The reaction MoO2Cl2 → MoO2Cl2* (between the inhibitors) at a full inhibitor layer of butyltrihydroxysilane (bound by Si(nBu)(OH)3 → SiC4H11O3* + ½ H2; 5.6 per nm²), less one molecule per cell, on clean (100) surface of TiN (10 Pa gas pressure, 1.78 nm² cell) was studied in transition-state theory on optB88-vdW//r2SCAN+rVV10 (remark: not checked against measurements; from a constrained structure, not a true saddle; the product can fall back, so it assumes a further step that takes 1 s; the top may be a constrained point on the way into the layer; with estimated vibrations), where its log10(net TOF / s⁻¹) at 250 °C, without competing reactions equals -1.8, its log10(net TOF / s⁻¹) at 400 °C, without competing reactions equals -4.6 and its log10(net TOF / s⁻¹) at 550 °C, without competing reactions equals -6.3.
Within transition-state theory on ωB97M-V//r2SCAN+rVV10, the reaction HfCl4 → HfCl3* + Cl* at a full inhibitor layer of hexanethiol (bound by HexSH + OH* → C6H13S* + H2O; 4.2 per nm²), less one molecule per cell, on amorphous HfO2 with 6.7 OH per nm² (1.19 nm² cell, gas at 10 Pa) (remark: not checked against measurements; an unconfirmed saddle; one patch of a glass that a learned potential made; the product can fall back, so it assumes a further step that takes 1 s; with estimated vibrations) is found to have a log10(net TOF / s⁻¹) at 150 °C, without competing reactions of -9.2, a log10(net TOF / s⁻¹) at 250 °C, without competing reactions of -7.4 and a log10(net TOF / s⁻¹) at 350 °C, without competing reactions of -6.1.
The reaction Mo(MeCp)(CO)2(NO) → Mo(MeCp)(CO)2(NO)* (between the inhibitors; Mo(MeCp)(CO)2(NO) = dicarbonyl(methylcyclopentadienyl)(nitrosyl)molybdenum) at a full inhibitor layer of (dimethylamino)trimethylsilane (bound by SiMe3(NMe2) → SiC5H14N* + ½ H2; 2.0 per nm²) on bare molybdenum(110) (10 Pa gas pressure, 1.54 nm² cell) was studied in transition-state theory on rev-vdW-DF2//r2SCAN+rVV10 (remark: not checked against measurements; from a constrained structure, not a true saddle; the inhibitors move aside, over an unknown barrier; the top may be a constrained point on the way into the layer; with estimated vibrations), where its log10(net TOF / s⁻¹) at 150 °C, without competing reactions equals -2.6, its log10(net TOF / s⁻¹) at 250 °C, without competing reactions equals -2.5 and its log10(net TOF / s⁻¹) at 350 °C, without competing reactions equals -2.4.
Within transition-state theory on rev-vdW-DF2//r2SCAN+rVV10, the reaction [C2H2N3]H* + Ru(EtCp)2 → [C2H2N3]Ru(EtCp)* + EtCpH (Ru(EtCp)2 = bis(ethylcyclopentadienyl)ruthenium) at a full inhibitor layer of 1,2,4-triazole (bound by triazole → C2H3N3*; 3.8 per nm²), less one molecule per cell, on bare Ru(0001) (1.57 nm² cell, gas at 10 Pa) (remark: not checked against measurements; an unconfirmed saddle; the separated products may be too high; with estimated vibrations) is found to have a log10(net TOF / s⁻¹) at 150 °C, without competing reactions of -18.1, a log10(net TOF / s⁻¹) at 250 °C, without competing reactions of -15.0 and a log10(net TOF / s⁻¹) at 350 °C, without competing reactions of -12.8.
Within transition-state theory on optB88-vdW//r2SCAN+rVV10, the reaction C4H10O3P* + H2 → BuPO3H2 + H* at a full inhibitor layer of butylphosphonic acid (bound by BuPO3H2 + OH* → PC4H10O3* + H2O; 3.4 per nm²) on amorphous SiO2 with 4.1 OH per 100 Å² of surface (10 Pa gas pressure, 1.45 nm² cell) (remark: r2SCAN+rVV10 missed its lab check on layers' densities and losses; one patch of a glass that a learned potential made; the loss may only thin the layer; the slab has a lower form) is found to have a log10(net TOF / s⁻¹) at 150 °C, without competing reactions of -16.7, a log10(net TOF / s⁻¹) at 250 °C, without competing reactions of -12.9, a log10(net TOF / s⁻¹) at 350 °C, without competing reactions of -10.7 and a log10(net TOF / s⁻¹) at 450 °C, without competing reactions of -9.1.
The reaction Ru(EtCp)(NC4H4) → Ru(EtCp)* + NC4H4* (Ru(EtCp)(NC4H4) = (ethylcyclopentadienyl)(pyrrolyl)ruthenium) on bare tungsten(110) (10 Pa gas pressure, 1.13 nm² cell) was studied in transition-state theory on rev-vdW-DF2//r2SCAN+rVV10 (remark: this method missed its lab check on sticking probabilities; a higher saddle may lie on the way; crowded by its periodic images; the adsorbed molecule has a nearly broken bond; the product can fall back, so it assumes a further step that takes 1 s), where its log10(net TOF / s⁻¹) at 150 °C, without competing reactions equals -4.4, its log10(net TOF / s⁻¹) at 250 °C, without competing reactions equals -3.5, its log10(net TOF / s⁻¹) at 350 °C, without competing reactions equals -3.0 and its log10(net TOF / s⁻¹) at 450 °C, without competing reactions equals -2.6.
The reaction O-H* + MoCl5 → O-MoCl4* + HCl at a full inhibitor layer of butylphosphonic acid (bound by BuPO3H2 + OH* → PC4H10O3* + H2O; 3.4 per nm²), less one molecule per cell, on amorphous TiO2 with 4.1 OH per 100 Å² of surface (10 Pa gas pressure, 1.46 nm² cell) was studied in transition-state theory on optB88-vdW//r2SCAN+rVV10 (remark: not checked against measurements; from a constrained structure, not a true saddle; one patch of a glass that a learned potential made; the reference layer relaxed to a lower form; with estimated vibrations), where its log10(net TOF / s⁻¹) at 250 °C, without competing reactions equals -8.1, its log10(net TOF / s⁻¹) at 400 °C, without competing reactions equals -6.6 and its log10(net TOF / s⁻¹) at 550 °C, without competing reactions equals -5.7.
The reaction Ru(tmm)(CO)3 → Ru(tmm)(CO)2* + CO (Ru(tmm)(CO)3 = tricarbonyl(trimethylenemethane)ruthenium) at a full inhibitor layer of acetic acid (bound by AcOH + OH* → C2H3O2* + H2O; 3.9 per nm²) on amorphous Ta2O5 with 4.7 OH per 100 Å² of surface (10 Pa gas pressure, 1.27 nm² cell) was studied in transition-state theory on optB88-vdW//r2SCAN+rVV10 (remark: not checked against measurements; an unconfirmed saddle; one patch of a glass that a learned potential made; the reference layer relaxed to a lower form; the separated products may be too high; the slab has a lower form; with estimated vibrations), where its log10(net TOF / s⁻¹) at 150 °C, without competing reactions equals -8.6, its log10(net TOF / s⁻¹) at 250 °C, without competing reactions equals -7.1 and its log10(net TOF / s⁻¹) at 350 °C, without competing reactions equals -6.0.
Within transition-state theory on optB88-vdW//r2SCAN+rVV10, the reaction C3H9OSi* + H* → C3H10OSi at a full inhibitor layer of (dimethylamino)trimethylsilane (bound by SiMe3(NMe2) + H* → SiC3H9* + C2H7N; 2.7 per nm²) on amorphous Al2O3 with 7.2 OH per nm² (1.11 nm² cell) (remark: r2SCAN+rVV10 missed its lab check on layers' densities and losses; one patch of a glass that a learned potential made; the slab has a lower form) is found to have a log10(net TOF / s⁻¹) at 150 °C, without competing reactions of -1.7, a log10(net TOF / s⁻¹) at 250 °C, without competing reactions of 2.3, a log10(net TOF / s⁻¹) at 350 °C, without competing reactions of 5.0 and a log10(net TOF / s⁻¹) at 450 °C, without competing reactions of 6.9.
The reaction O-H* + MoCl5 → O-MoCl4* + HCl at a full inhibitor layer of (dimethylamino)trimethylsilane (bound by SiMe3(NMe2) + H* → SiC3H9* + C2H7N; 3.0 per nm²) on hydroxylated monoclinic ZrO2(-111), with 4.5 bridging OH per nm² (1.33 nm² cell, gas at 10 Pa) was studied in transition-state theory on rev-vdW-DF2//r2SCAN+rVV10 (remark: not checked against measurements; a surface atom is drawn up, over an unknown barrier; from a constrained structure, not a true saddle; other bonds change too; with estimated vibrations), where its log10(net TOF / s⁻¹) at 250 °C, without competing reactions equals -22.5, its log10(net TOF / s⁻¹) at 400 °C, without competing reactions equals -17.6 and its log10(net TOF / s⁻¹) at 550 °C, without competing reactions equals -14.4.
The reaction N-H* + Hf(NMe2)4 → N-Hf(NMe2)3* + HNMe2 (Hf(NMe2)4 = tetrakis(dimethylamido)hafnium) at a full inhibitor layer of 1,2,4-triazole (bound by triazole + NH2* → C2H2N3* + NH3; 3.4 per nm²), less one molecule per cell, on a-Si3N4 slab terminated by NH2 (4.3 nm⁻²) and NH (4.3 nm⁻²) (10 Pa gas pressure, 1.16 nm² cell) was studied in transition-state theory on ωB97M-V//r2SCAN+rVV10 (remark: not checked against measurements; its edge-sharing tetrahedra may be unusually reactive; one patch of a glass that a learned potential made; the slab has a lower form; with estimated vibrations), where its log10(net TOF / s⁻¹) at 150 °C, without competing reactions equals -3.3, its log10(net TOF / s⁻¹) at 250 °C, without competing reactions equals -3.6 and its log10(net TOF / s⁻¹) at 350 °C, without competing reactions equals -3.9.
The reaction pyridine → C5H4N* + H* (by C-H scission) on disordered RuO2 layer on Ru(0001), with 3.8 OH per nm² (a model of ruthenium's native oxide) (10 Pa gas pressure, 1.57 nm² cell) was studied in transition-state theory on r2SCAN+rVV10 (remark: this method missed its lab check on sticking probabilities; includes a rearrangement of the surface; one patch of a glass that a learned potential made; the product can fall back, so it assumes a further step that takes 1 s; with estimated vibrations), where its log10(net TOF / s⁻¹) at 150 °C, without competing reactions equals -14.8, its log10(net TOF / s⁻¹) at 250 °C, without competing reactions equals -12.2, its log10(net TOF / s⁻¹) at 350 °C, without competing reactions equals -10.7 and its log10(net TOF / s⁻¹) at 450 °C, without competing reactions equals -10.9.
Within transition-state theory on optB88-vdW//r2SCAN+rVV10, the reaction C6H9* + H2O → hexyne + OH* at a full inhibitor layer of 3-hexyne (bound by hexyne → C6H9* + ½ H2; 2.7 per nm²) on bare Cu(111) (1.48 nm² cell, gas at 10 Pa) (remark: r2SCAN+rVV10 missed its lab check on layers' densities and losses; a higher saddle may lie on the way; the loss may only thin the layer) is found to have a log10(net TOF / s⁻¹) at 150 °C, without competing reactions of -2.3, a log10(net TOF / s⁻¹) at 250 °C, without competing reactions of -1.7, a log10(net TOF / s⁻¹) at 350 °C, without competing reactions of -1.4 and a log10(net TOF / s⁻¹) at 450 °C, without competing reactions of -1.1.
The reaction PCl3 → PCl2* + Cl* on clean p(2×2)-reconstructed Si0.5Ge0.5(100) surface with asymmetric dimers (10 Pa gas pressure, 1.22 nm² cell) was studied in transition-state theory on HSE06-D3(BJ)//r2SCAN+rVV10 (remark: r2SCAN+rVV10 missed its lab check on sticking probabilities; an upper limit; no saddle was found; one random arrangement of the alloy), where its log10(net TOF / s⁻¹) at 150 °C, without competing reactions equals 4.3, its log10(net TOF / s⁻¹) at 250 °C, without competing reactions equals 4.3, its log10(net TOF / s⁻¹) at 350 °C, without competing reactions equals 4.3 and its log10(net TOF / s⁻¹) at 450 °C, without competing reactions equals 4.2.